First-principles data

Crystal & Case & Method & Remark & Result \\
\hline
monoclinic HfO$_2$ (P21/c) alloyed with Sn at 6.25% of the metal sites & stress-free, Hf$_{30}$Sn$_2$O$_{64}$ SQS supercell, one configuration & hybrid DFT (HSE06) & not checked against measurements & calculated band gap (counting any defect levels) 5.38 eV \\
Pca2₁ ZrO$_2$ with 6.25% Ce on the cation sites & (111) film with ε$_{xx}$ = ε$_{yy}$ = -1% in the film plane, one Zr$_{30}$Ce$_2$O$_{64}$ SQS supercell, all polar units switched together via the tetragonal phase & HSE06 on r2SCAN+rVV10 geometries & - & calculated band gap (at the transition state) 4.19 eV \\